First-principles data

Task: estimate the PBEsol result for a 2D form of ZrSnS<sub>2</sub>Se<sub>2</sub> (remark: doubtful).
Answer: electron work function 6.25 eV

Q: What does PBEsol give for a 2D form of Sn<sub>2</sub>GeTe<sub>4</sub>Se<sub>2</sub>?
A: The average DOS within approximately ±0.2 eV of the Fermi level is 0.387 states/eV per atom.

Q: What does PBE+D3(BJ) give for V<sub>2</sub>TaMoS<sub>8</sub> (#187) (under biaxial strain of +1.5% in the (0001) plane)?
A: The cell volume per atom is 17.8 Å^3/atom.

Task: estimate the revPBE result for ordered LiCl<sub>0.75</sub>Br<sub>0.25</sub> (#65) ([100] axis strained uniaxially by -2%).
Answer: lowest zone-center optical phonon frequency (negative if imaginary) 47.31 cm^-1

Q: What does PBE give for Li<sub>2</sub>Co<sub>3</sub>NbO<sub>8</sub> (#186) ([11-20] axis strained uniaxially by +2.4%)?
A: The mean lateral strain ε<sub>lat</sub> is -0.726 %.

Q: What does r2SCAN give for ordered SnS<sub>1.25</sub>Se<sub>0.75</sub> (#156)?
A: The CBM effective mass is 0.35 mₑ.

Task: estimate the PBE result for In<sub>4</sub>N<sub>3</sub>Cl<sub>3</sub> (#8) (under biaxial strain of -0.5% in the (001) plane) (remark: doubtful: the gap is so narrow that the bands may be crossed or inverted).
Answer: calculated energy band gap 0.08 eV

Q: What does PBE give for Ta<sub>2</sub>Nb<sub>2</sub>VMoN<sub>6</sub> (#174)?
A: The average DOS within approximately ±0.4 eV of the Fermi level is 0.365 states/eV per atom.